First-principles data

We ran r2SCAN on an extra Y atom in amorphous Ta40W35Si25 (relaxed from the largest voids, mean over sites) (remark: not checked against measurements; a learned potential made the glass) and found that its heat of solution relative to bulk Y is 2.33 eV.

We ran optB86b-vdW on r²SCAN geometries on C-site Bi in niobium(IV) carbide in Fm-3m, #225 (rich limits set by the pure elements or spontaneous vacancies, ignoring other compounds) (remark: not checked against measurements) and found that its solution energy of Bi under Nb-rich conditions, relative to bulk Bi is 8.63 eV and its solution energy of Bi under C-rich conditions, relative to bulk Bi is 8.76 eV.

When the bound P–vacancy pair, with the vacancy on the Si site, in molybdenum disilicide in I4/mmm, #139 (P next to 5 Mo and 9 Si, including the vacancy's formation, P taken from PH3 with release of H2, removed Si referred to the pure element) is calculated with r²SCAN+rVV10 on rescaled r²SCAN geometries (remark: not checked against measurements; vacancy energies converge slowly with the cell's size in this crystal), the energy of solution ΔE_sol (ZPE not included) is 0.14 eV and the ZPE-corrected solution energy (ZPE from r2SCAN) is -0.05 eV.

When the bound S–vacancy pair, with the vacancy on the Ta site, in tantalum monocarbide in Fm-3m, #225 (S next to 5 Ta and 6 C, host C displaced off the lattice sites, including the vacancy's formation, S taken from H2S with release of H2, removed Ta referred to the pure element) is calculated with r²SCAN+rVV10 on rescaled r²SCAN geometries (remark: not checked against measurements), the energy of solution ΔE_sol (ZPE not included) is 6.34 eV and the ZPE-corrected solution energy (ZPE from r2SCAN) is 6.28 eV.

We ran rev-vdW-DF2 on r²SCAN+rVV10 geometries on one triplet O2 molecule in non-crystalline Na2Si2O5 (at one cell's lowest site, centred 2.32 Å from the nearest atom of the undisturbed glass, closest contact O to Na 2.45 Å) (remark: not checked against measurements; a learned potential made the glass; the search can miss sites where the gas takes an electron or reacts) and found that its insertion energy (from the gas phase, negative when bound) is 0.21 eV.

When the bound Br–vacancy pair, with the vacancy on the N site, in TiAlN2 in I41/amd, #141 (Br next to 3 Al and 3 Ti and 10 N, including the vacancy's formation, Br taken from HBr with release of H2, removed N referred to the pure element) is calculated with RPBE on rescaled r²SCAN geometries (remark: not checked against measurements), the energy of solution ΔE_sol (ZPE not included) is 7.62 eV and the ZPE-corrected solution energy (ZPE from r2SCAN) is 7.64 eV.

When Al-site vanadium in Ni2Al3 in P-3m1, #164 (the lowest of the inequivalent sites) is calculated with optB86b-vdW on r²SCAN geometries (remark: not checked against measurements), the solution energy of V relative to bulk V and bulk Al is 1.69 eV.

When a Zn interstitial defect in molybdenum phosphide in P-6m2, #187 is calculated with optB86b-vdW on r²SCAN geometries (remark: not checked against measurements), the dissolution energy of Zn, referenced to bulk Zn is 4.54 eV.

When an Ta atom inserted into amorphous Ru80P20 (relaxed from the largest voids, mean over sites) is calculated with PBEsol on r²SCAN geometries (remark: not checked against measurements; a learned potential made the glass), the heat of solution relative to bulk Ta is -0.29 eV.

We ran PBEsol on r²SCAN geometries on Rh-site Nb in rhodium silicide in Pnma, #62 (rich limits set by the pure elements or spontaneous vacancies, ignoring other compounds) (remark: not checked against measurements; may not be converged with the cell's size) and found that its solution energy of Nb under Rh-rich conditions, relative to bulk Nb is 1.98 eV and its solution energy of Nb under Si-rich conditions, relative to bulk Nb is 0.21 eV.

We ran r²SCAN+rVV10 on rescaled r²SCAN geometries on P trapped at a vacancy of Nb in NbAl3 in I4/mmm (P next to 8 Al, including the vacancy's formation, P taken from P2 gas, removed Nb referred to the pure element) (remark: not checked against measurements) and found that its energy of solution ΔE_sol (ZPE not included) is 2.09 eV and its ZPE-corrected solution energy (ZPE from r2SCAN) is 2.12 eV.

We ran r²SCAN+rVV10 on one HF molecule in non-crystalline GeO2 (at one cell's lowest site, centred 2.44 Å from the nearest atom of the undisturbed glass, closest contact H to O 1.61 Å) (remark: not checked against measurements; a learned potential made the glass) and found that its insertion energy (from the gas phase, negative when bound) is -0.66 eV and its ZPE correction to E_sol is 0.08 eV.

When an Na atom inserted into amorphous Ti35Al15N50 (relaxed from the largest voids, mean over sites) is calculated with r2SCAN (remark: not checked against measurements; a learned potential made the glass; the glass settled further at some sites), the heat of solution relative to bulk Na is 0.43 eV.

When W-site Sb in tungsten carbide in P-6m2, #187 (rich limits set by the pure elements or spontaneous vacancies, ignoring other compounds) is calculated with RPBE on r²SCAN geometries (remark: not checked against measurements), the solution energy of Sb under W-rich conditions, relative to bulk Sb is 6.18 eV and the solution energy of Sb under C-rich conditions, relative to bulk Sb is 5.78 eV.

When B-site Ir in niobium diboride in P6/mmm, #191 is calculated with r2SCAN (remark: not checked against measurements; the ideal crystal is unstable in this method), the solution energy of Ir relative to bulk Ir and bulk B is 2.06 eV.

When a Ca interstitial defect in tungsten mononitride in Pm-3m, #221 is calculated with r2SCAN (remark: not checked against measurements), the dissolution energy of Ca, referenced to bulk Ca is 0.90 eV.

We ran r²SCAN+rVV10 on r²SCAN geometries on a single Ni impurity in carbon-doped silicon oxide (SiCOH) with 25% CH2 bridging (charge +1, Fermi level at mid-gap, mean over cells' lowest sites) (remark: not checked against measurements; the glass is a bond-switching model) and found that its heat of solution relative to bulk Ni is 2.86 eV and its solution energy (atomic Ni reference) is -1.99 eV.

We ran PBEsol on r²SCAN geometries on an Rh atom inserted into amorphous Ga2O3 (charge 0, mean over cells' lowest sites) (remark: not checked against measurements; a learned potential made the glass; charge or spin leaves the guest in some cells; this method may prefer other sites) and found that its heat of solution relative to bulk Rh is 1.92 eV and its solution energy (atomic Rh reference) is -4.76 eV.

When Si-site In in palladium silicide in P-62m, #189 (the lowest of the inequivalent sites, rich limits set by the pure elements or spontaneous vacancies, ignoring other compounds) is calculated with r2SCAN (remark: not checked against measurements), the solution energy of In under Pd-rich conditions, relative to bulk In is -1.65 eV and the solution energy of In under Si-rich conditions, relative to bulk In is 0.43 eV.

We ran r2SCAN on Ti-site Cr in titanium mononitride in Fm-3m, #225 (rich limits set by the pure elements or spontaneous vacancies, ignoring other compounds) (remark: not checked against measurements) and found that its solution energy of Cr under Ti-rich conditions, relative to bulk Cr is 1.58 eV and its solution energy of Cr under N-rich conditions, relative to bulk Cr is -0.63 eV.

When La on Ta's site in TaN in P-6m2 (rich limits set by the pure elements or spontaneous vacancies, ignoring other compounds) is calculated with PBEsol on r²SCAN geometries (remark: not checked against measurements; a structure wasn't relaxed in its final electronic state; may not be converged with the cell's size), the solution energy of La under Ta-rich conditions, relative to bulk La is 4.67 eV and the solution energy of La under N-rich conditions, relative to bulk La is 2.00 eV.

When Ir-site K in iridium dioxide in P42/mnm, #136 (rich limits set by the pure elements or spontaneous vacancies, ignoring other compounds) is calculated with optB86b-vdW on r²SCAN geometries (remark: not checked against measurements), the solution energy of K under Ir-rich conditions, relative to bulk K is 2.27 eV and the solution energy of K under O-rich conditions, relative to bulk K is -0.57 eV.

We ran RPBE on r²SCAN geometries on Sc on a lattice site in copper in Fm-3m, #225 (remark: not checked against measurements) and found that its dissolution energy of Sc, referenced to bulk Sc is -0.22 eV.

We ran r2SCAN on Al-site Re in rhodium aluminide in Pm-3m, #221 (rich limits set by the pure elements or spontaneous vacancies, ignoring other compounds) (remark: not checked against measurements) and found that its solution energy of Re under Rh-rich conditions, relative to bulk Re is 2.17 eV and its solution energy of Re under Al-rich conditions, relative to bulk Re is 3.95 eV.

When interstitial Cl in W2C in P-31m (most stable site, Cl next to 8 C and 6 W, Cl taken from Cl2 gas) is calculated with r2SCAN (remark: not checked against measurements), the energy of solution ΔE_sol (ZPE not included) is 5.28 eV and the ZPE-corrected solution energy is 5.31 eV.

When an Os interstitial defect in hafnium mononitride in Fm-3m, #225 is calculated with r2SCAN (remark: not checked against measurements; it pushes an atom of N off its site), the dissolution energy of Os, referenced to bulk Os is 10.32 eV.

When an Zn atom inserted into amorphous Si2N2O (charge +1, Fermi level at mid-gap, mean over cells' lowest sites) is calculated with PBEsol on r²SCAN geometries (remark: not checked against measurements; a learned potential made the glass; the guest binds to a flaw of the glass in some cells), the heat of solution relative to bulk Zn is 1.99 eV and the solution energy (atomic Zn reference) is 0.40 eV.

We ran PBEsol on r²SCAN geometries on an interstitial Be solute atom in organically modified silicate glass (SiCOH) with two methyl groups to every three Si (charge +1, Fermi level at mid-gap, mean over cells' lowest sites) (remark: not checked against measurements; the glass is a bond-switching model) and found that its heat of solution relative to bulk Be is 2.04 eV and its solution energy (atomic Be reference) is -1.94 eV.

We ran r2SCAN on Si-site Bi in zirconium disilicide in Cmcm, #63 (the lowest of the inequivalent sites, rich limits set by the pure elements or spontaneous vacancies, ignoring other compounds) (remark: not checked against measurements) and found that its solution energy of Bi under Zr-rich conditions, relative to bulk Bi is 1.05 eV and its solution energy of Bi under Si-rich conditions, relative to bulk Bi is 1.84 eV.

We ran optB86b-vdW on r²SCAN geometries on Li on Si's site in NbSi2 in P6222 (rich limits set by the pure elements or spontaneous vacancies, ignoring other compounds) (remark: not checked against measurements) and found that its solution energy of Li under Nb-rich conditions, relative to bulk Li is 0.33 eV and its solution energy of Li under Si-rich conditions, relative to bulk Li is 1.13 eV.

We ran r2SCAN on interstitial C in RuTi in Pm-3m (most stable site, C next to 2 Ru and 4 Ti, C taken from diamond) (remark: not checked against measurements) and found that its energy of solution ΔE_sol (ZPE not included) is 1.46 eV.

We ran PBEsol on r²SCAN geometries on an interstitial Rb atom in porous organosilicate glass (SiCOH) with two methyls per three Si atoms (charge +1, Fermi level at mid-gap, mean over cells' lowest sites) (remark: not checked against measurements; the glass is a bond-switching model) and found that its heat of solution relative to bulk Rb is -1.63 eV and its solution energy (atomic Rb reference) is -2.47 eV.